Calculated properties

ordered Sn0.5Ge0.5S2 (No. 112) / PBEsol / bulk modulus B0: 25 GPa